First-principles data

sample 2 of silicon contacted by amorphous Ti0.33Si0.67 with the Si atom at site 3 of plane 1 (adjacent to 2 Ti and 4 Si) replaced by Ga / r²SCAN (VASP, relaxed) / segregation energy from the bulk: -1.10 eV / shift of the electron barrier: 0.0569 eV / volume added by the dopant: -2.62 Å³
a-Ti0.50Si0.50/Si contact sample 23 with interstitial Sn in the film (site 1, neighbors: 4 Ti, 5 Si) / r²SCAN (our DFT code, on VASP's structure) / segregation energy from the bulk: -0.289 eV / shift of the electron barrier: -0.245 eV
interstitial B in the amorphous film of an a-Ti0.50Si0.50/Si contact (site 1, 2 Ti and 4 Si neighbors, wide sample 8) / HSE06 + spin-orbit coupling / segregation energy from the bulk: -0.664 eV / shift of the electron barrier: 0.0123 eV
Sb for Si in plane 1 (site 2, with 2 Ge and 2 Si as neighbours) at a contact of amorphous Ti0.50(Si,Ge)0.50 on Si0.5Ge0.5, sample 11 / r²SCAN (VASP, relaxed) / segregation energy from the bulk: -1.04 eV / shift of the electron barrier: -0.485 eV / volume added by the dopant: 10.2 Å³
gallium dopant occupying germanium site 3, surrounded by 4 Ti, 2 Ge and 1 Si, in the film of an a-Ti0.50(Si,Ge)0.50-on-Si0.5Ge0.5 contact (sample 4) / r²SCAN (our DFT code, unrelaxed) / segregation energy from the bulk: -0.347 eV / shift of the electron barrier: 0.0361 eV
sulfur impurity occupying germanium site 8 in plane 3, surrounded by 3 Ge and 1 Si, at an amorphous Ti0.50(Si,Ge)0.50 contact on Si0.5Ge0.5 (wide sample 1) / r²SCAN (VASP, relaxed) / segregation energy from the bulk: -1.60 eV / shift of the electron barrier: -0.414 eV / volume added by the dopant: 3.16 Å³
sample 23 of silicon contacted by amorphous Ti0.50Si0.50 with the Si atom at site 3 of plane 1 (adjacent to 3 Ti and 3 Si) replaced by Se / PET-MAD (a learned potential, unrelaxed) / segregation energy from the bulk: -1.13 eV
P_Ge at the a-Ti0.50(Si,Ge)0.50/Si0.5Ge0.5 contact (plane 3, site 4, 2 Ge + 2 Si neighbours, sample 1) / PET-MAD (a learned potential, unrelaxed) / segregation energy from the bulk: 0.112 eV